Simulation summary

Formula; Space group; System; Theory; Remark; Result; experiment
Mo(110), with half a layer of O in threefold hollows (2×1); -; "C atom (bonded to N and 2 C; one of 2 alike) of intact adsorbed benzotriazole, coverage 0.89 per nm²"; r2SCAN ΔSCF on r2SCAN+rVV10 geometries; not checked against measurements; "core-level C 1s binding-energy shift (relative to C bonded to N and 2 C in gaseous benzotriazole, 1.38, 1.40 and 1.41 Å from its heavy neighbours, after adding the adsorbate-free surface's work function) -0.43 eV; initial-state part of the C 1s shift (relative to C bonded to N and 2 C in gaseous benzotriazole, 1.38, 1.40 and 1.41 Å from its heavy neighbours, after adding the adsorbate-free surface's work function) 2.03 eV; final-state (screening) part of the C 1s shift (relative to C bonded to N and 2 C in gaseous benzotriazole, 1.38, 1.40 and 1.41 Å from its heavy neighbours, after adding the adsorbate-free surface's work function) -2.46 eV"; -
the gas-phase dissociative ionization e⁻ + Si(NMe2)(OMe) → Si(OMe) + NMe2⁺ + 2 e⁻; -; -; ωB97M-V//ωB97X-D3(BJ); "not checked against measurements; a ground state's spin is unsure; the ion is taken intact, though it has a lower isomer"; thermochemical threshold E_th(0 K) 12.82 eV; -
HBr attack on a GaCl₂(H₂O)-PH₂ cluster representing GaP with Ga–P bond rupture in aqueous medium; -; 3 further explicit waters, etchant at 1 mol/L, its parts already together, a path on which the metal first binds the new group; LC-ωPBE-D3(BJ)/SMD//B3LYP-D4; "this method missed its lab check; the change with temperature is unreliable; the metal has fewer neighbors than in many solids, so may react far more easily than its film; the metal may hold too few waters; ωB97M-V's barriers on metals are below measured ones"; common logarithm of the transition-state theory (TST) rate per bond per second with 1 molar pre-associated etchant at 80 °C 7.4; -
L12-Al₃Sc(111)/Cl (3.5 nm⁻²)/L12-Al₃Sc(111) stack; -; listed from the bottom up, close-packed rows parallel, the two leads aligned; DFT (PBEsol); "the same calculation in r2SCAN missed its lab check; an idealized interface"; work of separation at the weakest cut 1.44 J/m²; -
amorphous InZnO_x (In/Zn = 1/5); -; "Zn atom (with a share of the trapped electrons; neighbours O at 1.94, 1.94 and 2.03 Å; nearest metal In at 2.68 Å; 1.68 Å from the defect) at an O vacancy (charge 0; the missing O was bonded to 1 In and 4 Zn; nearest metals Zn at 1.7 Å, Zn at 1.7 Å, In at 2.3 Å, Zn at 2.3 Å and Zn at 2.4 Å)"; DFT (r2SCAN); "not checked against measurements; a learned potential made the glass; it may ionize in a larger cell; with the core hole its sign may differ"; "ΔE_B(Zn 1s, initial state) with respect to the pristine-film Zn average 0.79 eV; initial-state Zn 1s core-level binding energy shift relative to the same atom in the defect-free structure 0.54 eV"; -
Mg/O co-substituted wurtzite Al₀.₇₅Sc₀.₂₅N (4.17% of cation sites Mg, 4.17% of anion sites O); -; stress-free, one quasi-random Al34Sc12Mg2N46O2 cell; r2SCAN+rVV10; -; longitudinal wave velocity along the c axis at constant electric displacement 9.26 km/s; -
single Ta atom adsorbed at the B step edge (triangular microfacet) of Cu(111); -; -; transition-state theory on RPBE with r2SCAN+rVV10's prefactor; "the same calculation in r2SCAN+rVV10 missed its lab check on barriers; the adatom is metastable, as it's lower once it enters or rearranges the surface; functionals disagree on its spin"; "downhill hop rate across the step edge, per path, 25 °C 0.00020 s⁻¹; downhill hop rate across the step edge, per path, 100 °C 0.31 s⁻¹; downhill hop rate across the step edge, per path, 250 °C 1300 s⁻¹; downhill hop rate across the step edge, per path, 400 °C 140000 s⁻¹"; -
α-cristobalite SiO2(101) with 2.4 OSiMe3 and 2.4 OH per nm²; -; "band of the symmetric Si-C stretch of CH3 bonded to Si (mixed with the motion of the slab's own bonds; 4 modes per cell), 1.6 nm² cell"; r2SCAN+rVV10; "such values missed their lab check in r2SCAN+rVV10; one of several forms of this termination; less sure, as it couples to atoms that were held"; "harmonic vibrational frequency of the band's lowest mode 597 cm-1; highest harmonic frequency in the band 609 cm-1"; -
fluorine-on-oxygen substitutional defect in amorphous indium-gallium-zinc oxide (In:Ga:Zn molar ratio of 5:1:3); -; at an O site originally bonded to In at 2.07 Å, Zn at 2.15 Å, In at 2.23 Å, In at 2.34 Å; HISS; "a learned potential made the glass; not checked against measurements; one site in one model; may include the glass's own relaxation; includes a lasting rearrangement of the glass"; charge-state transition level (-1/+1) under the CBM -0.85 eV; -
a-InGaZnO₄ (cooling rate 270 K/ps); -; O atom (of those within 4 Å) whose 1s level changes most at an O vacancy holding two H (charge 0); HSE06 on r2SCAN geometries; "such values missed their lab check; a learned potential made the glass; some sites include a lasting rearrangement of the glass"; "unsigned ¹⁷O QCC (C_Q), avg. of 8 sites 3.89 MHz; ¹⁷O C_Q magnitude (min of 8 sites) 1.01 MHz; highest absolute value of C_Q(¹⁷O) across 8 sites 7.07 MHz; standard deviation (1σ) of the magnitude of the ¹⁷O quadrupolar coupling constant C_Q over 8 sites 2.27 MHz"; -
interstitial H in the subsurface of Al-terminated Al₃Ta(110); -; the most weakly bound atom of an adsorbed layer of 10.0 H atoms/nm² (7 per cell), with the others left on the surface, most stable site up to 2.15 Å deep; BEEF-vdW on rescaled rev-vdW-DF2 geometries; the same calculation in rev-vdW-DF2 missed its lab check on pure metals; relative energy vs. surface H 0.76 eV; -
dimerized Si(100)-(2×1) surface saturated with one H atom per dimer atom; -; reaction Si-H* + Mo(NMe2)4 → Si-Mo(NMe2)3* + HNMe2 (Mo(NMe2)4 = tetrakis(dimethylamido)molybdenum), 1.18 nm² cell; optB88-vdW//r2SCAN+rVV10; "r2SCAN+rVV10 missed its lab check on barriers; a higher saddle may lie on the way"; E_TS relative to the separated reactants -0.15 eV; -
gas-phase dissociative ionization e⁻ + GaMe2(NMe3) → GaMe(NMe3) + CH3⁺ + 2 e⁻; -; -; r2SCAN-D4//ωB97X-D3(BJ); not checked against measurements; thermochemical threshold E_th(0 K) 11.84 eV; -
gas-phase reaction Si(nPr)(OMe)3 + NH3 → Si(NH2)(OMe)3 + C3H8; -; -; ωB97M(2)//PBE0-D3(BJ); "not checked against measurements; the barrier from the reactants' complex may be much higher"; one-step barrier height in enthalpy at 298 K with respect to the free reactants 212.3 kJ/mol; -
reaction AlH2(hfac)* → AlH(hfac)* + H* on Ru(0001); -; hfac: hexafluoroacetylacetonate; rev-vdW-DF2; -; "stretched Al-H bond length in the TS geometry (bond breaking) 2.07 angstrom; ν‡ (magnitude of the imaginary frequency, fixed slab) 135 cm-1; net Bader charge of the adsorbate at the transition state -0.68 e; ΔE_ZPE‡ for the forward reaction -0.02 eV"; -
a-HfO₂ with OH coverage of 6.7 nm⁻²; -; "Cl atom (bonded to Ta; accepting an H bond from O; one of 3 alike) of intact adsorbed TaCl5, coverage 0.84 per nm²"; PBEsol ΔSCF on r2SCAN+rVV10 geometries; "not checked against measurements; one small patch, and a learned potential made the glass; a bond of the surface opens"; Cl 2p3/2 XPS chemical shift with respect to the Cl atom of gas-phase TaCl₅ that is bound to Ta and lies 2.32 Å from its non-hydrogen neighbour -2.58 eV; -
otherwise H-covered Si0.25Ge0.75(001)-2×1; -; band of the antisymmetric deformation of SiH3 bonded to Si (4 modes per cell) at the reacting site after the step Si2H6(g) → SiH3* + SiH3* (at the two atoms of one dimer (bare Si and bare Si)), 2.5 nm² cell; rev-vdW-DF2; "not checked against measurements; the product may have lower forms"; surface-normal component of the infrared intensity per cell 5.6 km/mol; -
gaseous RuCl3(NH2); -; name: amidotrichlororuthenium; ωB97M-V//ωB97X-D3(BJ); not checked against measurements; "vertical ionization potential 9.24 eV; IE_ad 9.11 eV; vertical electron affinity EA_v 2.27 eV"; -
anatase TiO2; I41/amd; Y on Ti's site; DD-RSH-CAM; this method missed its lab check on levels; photoluminescence linewidth at 300 K for recombination of a conduction-band electron with the defect in charge state 0 0.81 eV; -
single gas-phase pair of neutral Ga and Tc atoms; -; lowest electronic state found, spin-unrestricted; scalar-relativistic r2SCAN; -; "total spin squared ⟨S²⟩ at an interatomic distance of 0.7 Å 0.00; total spin squared ⟨S²⟩ at an interatomic distance of 0.8 Å 0.00; total spin squared ⟨S²⟩ at an interatomic distance of 0.9 Å 0.00; total spin squared ⟨S²⟩ at an interatomic distance of 1 Å 0.00; total spin squared ⟨S²⟩ at an interatomic distance of 1.1 Å 0.00; total spin squared ⟨S²⟩ at an interatomic distance of 1.2 Å 0.00"; -
SiIN(CH₃)₂(ads) → SiN(CH₃)₂(ads) + I(ads) on Si-terminated NbSi₂(101̄2); -; -; harmonic transition-state theory on r2SCAN+rVV10//rev-vdW-DF2; the same calculation in rev-vdW-DF2 missed its lab check on barriers; "log10 of the rate constant of the forward reaction in s⁻¹ at 200 °C 7.5; log10 of the rate constant of the forward reaction in s⁻¹ at 300 °C 8.5; log10 of the rate constant of the forward reaction in s⁻¹ at 400 °C 9.2; log10 of the reverse rate coefficient in s⁻¹ per surface site at 300 °C, for unit coverages of the reacting species 2.2"; -
CH₂CH(ads) → CH₂C(ads) + H(ads) on Al-terminated RuAl(100); -; -; harmonic transition-state theory on r2SCAN+rVV10//rev-vdW-DF2; the same calculation in rev-vdW-DF2 missed its lab check on barriers; "log10 of the rate constant of the forward reaction in s⁻¹ at 200 °C 2.3; log10 of the rate constant of the forward reaction in s⁻¹ at 300 °C 3.9; log10 of the rate constant of the forward reaction in s⁻¹ at 400 °C 5.0; log10 of the reverse rate coefficient in s⁻¹ per surface site at 300 °C, for unit coverages of the reacting species 10.8"; -
the reaction Ti(N(CH3)2)4* → Ti(N(CH3)2)3* + N(CH3)2* on Si-terminated C54-TiSi2(111); -; -; harmonic transition-state theory on r2SCAN+rVV10//rev-vdW-DF2; the same calculation in rev-vdW-DF2 missed its lab check on barriers; "log10 of the rate constant of the forward reaction in s⁻¹ at 200 °C 9.4; log10 of the rate constant of the forward reaction in s⁻¹ at 300 °C 10.0; log10 of the rate constant of the forward reaction in s⁻¹ at 400 °C 10.5; log10 of the reverse rate coefficient in s⁻¹ per surface site at 300 °C, for unit coverages of the reacting species 6.2; reactive sticking coefficient at 300 °C (log10) 0.0"; -
second transition state in the aqueous cleavage of the Si-Si bond of Si(SiH3)2(OH)-SiH3 (a cluster model of silicon) by H2F3⁻; -; "3 further explicit waters, etchant at 1 mol/L, associative path; at this point: Si-Si breaks and H transfer"; B3LYP-D4/C-PCM; -; "Si–Si(leaving group) distance 3.632 angstrom; imaginary-mode frequency ν_i (magnitude) 56 cm-1"; -
tetragonal P42/nmc ZrO₂ with Cd substituting 6.25% of the cation sites and charge-compensating vacancies on 3.12% of the O sites; -; stress-free, one quasi-random Zr30Cd2O62 cell; DFT (PBEsol); not checked against measurements; calculated electronic band gap (counting any defect levels) 3.43 eV; -
gas-phase reaction NiBr2 + SiH4 → NiHBr + SiH3Br; -; -; PBE0-D3(BJ); -; "magnitude of the imaginary frequency at the transition state 108 cm-1; TS Si-H bond distance (cleaving bond) 1.767 angstrom; TS Ni-Br bond distance (cleaving bond) 2.366 angstrom; TS Ni-H bond distance (bond being made) 1.578 angstrom; TS Br-Si bond distance (bond being made) 2.482 angstrom"; -
wurtzite CdSe; P63mc; Cr on Cd's site; r2SCAN+rVV10 with HSE06 band edges; "spin-orbit coupling matters here, and is left out; less sure for a partly filled d or f shell; this method missed its lab check"; "charge-state transition level (0/+1) referenced to the VBM 0.75 eV; charge-state transition level (0/+1) under the CBM 0.83 eV"; CdSe (P63mc): defect level above the valence band = 0.64 eV (for Cr, donor (0/+), substitutional on cation site)
3C-silicon carbide; -; arsenic-for-carbon substitution, charge +1, no free-carrier scattering, 1e20 defects/cm³; HSE06 (partly with r2SCAN force constants) + T-matrix and Boltzmann transport; "the same calculation in r2SCAN missed its lab check on dopants that give free carriers; the defect's scattering is probably a little low; may not be converged in the phonon mesh"; "κ_lat at 300 K with boundary scattering (L = 20 nm) 30.1 W/mK; κ_lat at 300 K with boundary scattering (L = 100 nm) 65.2 W/mK; κ_lat at 300 K with boundary scattering (L = 1000 nm) 109 W/mK"; -
monoclinic Hf₀.₅Zr₀.₅O₂, space group P21/c, with In on 3.12% and Ta on 3.12% of cation sites; -; stress-free, one quasi-random Hf15Zr15InTaO64 cell; HSE06 on r2SCAN+rVV10 geometries; not checked against measurements; "energy of the highest filled state with respect to the polar Pca2_1 phase's, with the anions as the alignment reference 0.02 eV; conduction band minimum relative to that of the polar Pca21 phase (aligned at the anions) -0.11 eV"; -
adsorbed Al atom on Al-terminated OsAl(100) (CsCl structure); -; ideal cut, lowest-energy termination; DFT (PBEsol); not checked against measurements; E_form^eff (T = 300 °C, vs. bulk crystal at exact stoichiometry) 1.41 eV; -
one Rh atom on free-standing graphene with a six-atom hole (one ring) whose 6 rim atoms are replaced by O; -; -; r2SCAN+rVV10; not checked against measurements; out-of-plane migration barrier through the layer from the landing site 1.55 eV; -
polar orthorhombic (Pca21) Hf0.5Zr0.5O2 with Gd on 6.25% of the cation sites and compensating vacancies on 1.56% of the O sites; -; (111) film at -2% biaxial strain, one quasi-random Hf15Zr15Gd2O63 cell, single domain, axis 1 the long one and 3 along the polarization as counted from fluorite; r2SCAN+rVV10; not checked against measurements; clamped-film piezoelectric coefficient d33,f along the film normal -3.91 pm/V; -